Calculated properties

α-cristobalite SiO<sub>2</sub>(101) with 4.9 Q³ silanols/nm², surface O atom (bonded to Si, and to Si of the adsorbate; 0.1 Å above the adsorbate-free surface's top heavy atom) beside the adsorbed product of the step O-SiH2(NEt2)* + H → O-SiH2* + HNEt2 (earlier: SiH2(NEt2)2 binds at O-H and loses NEt2 as HNEt2), 0.61 nm⁻² coverage by r²SCAN ΔSCF on r²SCAN+rVV10 geometries (remark: its lab check passed, but had no case like this; the product may have lower forms) -> O 1s binding energy (referenced to the vacuum level of the adsorbate-free surface, calibrated to one measured line) 538.07 eV, O 1s BE shift from the substrate signal 0.10 eV, initial-state contribution to the O 1s core-level shift relative to the substrate peak 0.14 eV, ΔBE_final(O 1s) vs. substrate peak -0.04 eV
hydroxylated α-Al<sub>2</sub>O<sub>3</sub> (0001) facet with bridge-bonded OH at a surface concentration of 15.3/nm², surface O atom (bonded to H and 2 Al, and to Hf of the adsorbate; donating 2 H bonds to O; 0.1 Å above the adsorbate-free surface's top heavy atom) beside the adsorbed product of the step O-H* + HfBr4 → O-HfBr3* + HBr, 0.73 nm⁻² coverage by r²SCAN ΔSCF on r²SCAN+rVV10 geometries (remark: its lab check passed, but had no case like this; the product may have lower forms) -> O 1s binding energy (referenced to the vacuum level of the adsorbate-free surface, calibrated to one measured line) 536.00 eV, O 1s BE shift from the substrate signal 1.76 eV, initial-state contribution to the O 1s core-level shift relative to the substrate peak 1.41 eV, ΔBE_final(O 1s) vs. substrate peak 0.35 eV